Compound  Symmetry  Functional  ε_1 at 633 nm  Absorptive part ε_2 of the complex permittivity for 633 nm light
Zn7Au2Cu2  C2/m  r2SCAN  -12  26
Rh4Ge3Sb  Pm  r2SCAN  11  22
Sn2Ru2La  I4/mmm  r2SCAN  2.3  15
Co4CrHf  F-43m  r2SCAN  -2.4  27
antiperovskite InLa3O  -  r2SCAN+rVV10  -8.5  19
Y2Co2NiB6  Cmmm  r2SCAN  -3.5  21
CaPdZn2Ga  Imm2  r2SCAN  -14  12
AuCoLa2C  P4/mmm  r2SCAN  -3.1  17